DFT results

monoclinic Al<sub>2</sub>Ga<sub>4</sub>P<sub>2</sub>As<sub>3</sub>Sb [#8] was studied in DFT (PBEsol), where its m<sub>e</sub>* equals 0.12 m₀.
Within r2SCAN meta-GGA, monoclinic Sc<sub>2</sub>AlInSi<sub>4</sub>O<sub>14</sub> [#5] is found to have a m<sub>e</sub>* of 0.93 m₀.
Within DFT-LDA, orthorhombic GeSeS [#46] is found to have a m<sub>e</sub>* of 0.49 m₀.
Within LDA (VWN), rhombohedral BiSbSTe<sub>2</sub> [#160] is found to have a m<sub>e</sub>* of 0.22 m₀.
Within mBJ, BaSrZrTiO6 [Pmmm] is found to have a m<sub>e</sub>* of 0.83 m₀.
monoclinic SnSi<sub>2</sub>Ge<sub>3</sub>N<sub>8</sub> [#6] was studied in r2SCAN meta-GGA, where its m<sub>e</sub>* equals 0.31 m₀.
monoclinic CsRbTeSe<sub>4</sub> [#8] was studied in MS2, where its m<sub>e</sub>* equals 0.46 m₀.
Ge2SnN4 [I-42d] was studied in GLLB-SC, where its m<sub>e</sub>* equals 0.16 m₀.
cubic RbCdBr<sub>3</sub> (rubidium cadmium bromide) [#221] was studied in r2SCAN meta-GGA, where its m<sub>e</sub>* equals 0.19 m₀.
A sheet of GaTeCl [Pnnm] (3 layers) was studied in r2SCAN+D3(BJ), where its m<sub>e</sub>* equals 0.31 m₀.
Ca2ZrTiO6 [I4/m] was studied in DFT (PBEsol) (remark: doubtful), where its m<sub>e</sub>* equals 0.92 m₀.
Within r2SCAN+D3(BJ), a sheet of 3R-MoSe2 [R3m] (2 layers) is found to have a m<sub>e</sub>* of 0.52 m₀.
monoclinic Na<sub>3</sub>InCo<sub>2</sub>O<sub>6</sub> [#12] was studied in DFT (PBEsol), where its m<sub>e</sub>* equals 1.97 m₀.
Within DFT-LDA, a sheet of GeH [P-3m1] (2 layers) is found to have a m<sub>e</sub>* of 0.05 m₀.
Within PBEsol+D3(BJ), a sheet of Bi2Sb4Se3Te6 [C2/m] (1 layer) is found to have a m<sub>e</sub>* of 0.10 m₀.
Within optB88-vdW, a sheet of WMoS2Se2 [Cm] (2 layers) is found to have a m<sub>e</sub>* of 0.45 m₀.
Within GLLB-SC, monoclinic ordered W<sub>0.5</sub>Mo<sub>0.5</sub>Te<sub>2</sub> [#8] (remark: doubtful) is found to have a m<sub>e</sub>* of 0.46 m₀.
ScGaAl2O6 [R3] was studied in r2SCAN meta-GGA, where its m<sub>e</sub>* equals 0.50 m₀.
orthorhombic Al<sub>3</sub>PAs<sub>2</sub> [#44] was studied in PW91 (remark: doubtful), where its m<sub>e</sub>* equals 0.33 m₀.
Within DFT (PBEsol), ZnCdSnO4 [Pmc21] is found to have a m<sub>e</sub>* of 0.16 m₀.
monoclinic ordered GeS<sub>0.25</sub>Se<sub>0.75</sub> [#6] was studied in rev-vdW-DF2, where its m<sub>e</sub>* equals 0.27 m₀.
Within DFT (PBE), ScInN2 [Pmmn] is found to have a m<sub>e</sub>* of 0.94 m₀.
cubic SnPb<sub>3</sub>F<sub>8</sub> [#221] was studied in DFT (PBE), where its m<sub>e</sub>* equals 0.68 m₀.
BaGeO3 [P63/mmc] was studied in DFT (PBE), where its m<sub>e</sub>* equals 0.36 m₀.